{"compound": "Pd adsorbed on free-standing monolayer 1T-PtS2", "method": "r2SCAN+rVV10", "remark": "not checked against measurements", "uncharged-defect formation energy (μ_Pd from bulk fcc Pd) [eV]": 1.71}
{"compound": "molybdenum interstitial embedded in the layer of an unsupported 2H-WS2 monolayer", "method": "HSE06", "remark": "the same atoms are lower as another defect; not checked against measurements", "neutral defect formation energy referenced to bcc Mo [eV]": 5.31}
{"compound": "substitutional Co on the Mo site next to Te vacancy in freestanding 2H-MoTe2 monolayer", "method": "rev-vdW-DF2", "remark": "not checked against measurements", "formation energy when neutral (from hcp Co, bcc Mo and solid Te) [eV]": 3.10}